Computed values

| Crystal | System | Functional | Remark | Saddle-point energy measured from the neutral passivated site and a gas-phase HCl molecule at infinite separation [eV] | Product-state energy referenced to the isolated neutral passivated defect and gaseous HCl [eV] | ΔE(∞), reactants and products each at infinite separation [eV] |
|---|---|---|---|---|---|---|
| Si dangling bond back-bonded to two Si and one O near the SiO$_2$/Si(001) interface | 1.2 Å into the Si from interface 1, total charge 0, reaction: Si-H + HCl → Si-Cl + H2 | HISS | one path at one site in one model; not checked against measurements | 1.69 | -0.67 | -0.67 |
| near-interface Ge dangling-bond defect backed by one Ge and two Si at SiO$_2$ on relaxed Si$_{0.5}$Ge$_{0.5}$(001) | 0.5 Å into the Si0.5Ge0.5 from interface 2, total charge 0, reaction: Ge-H + HCl → Ge-Cl + H2 | r2SCAN+rVV10 | one path at one site in one model; not checked against measurements | 1.30 | 0.19 | -0.37 |